## orthorhombic CsLi$_{2}$TlTiO$_{4}$ (Ima2)
r²SCAN+rVV10 results
modulus of rigidity (G): 24 GPa
Young's modulus: 60 GPa

## Ba2BiAlS5 (Pnma), (100) surface
r²SCAN+rVV10 results
surface energy: 0.5 J/m^2

## hexagonal Zr$_{5}$InBi$_{3}$ (P6$_{3}$/mcm), (11-20) facet
r2SCAN meta-GGA results
surface energy: 1.1 J/m^2

## orthorhombic ordered In$_{0.5}$Al$_{0.5}$P (Pna2$_{1}$)
HSEsol results
computed band gap: 2.4 eV
expt.: In0.5Al0.5P (alloy, F-43m): smallest direct gap = 2.61 eV (film, 6e+17 carriers per cm³, p-type cladding layer in laser structure, photoreflectance)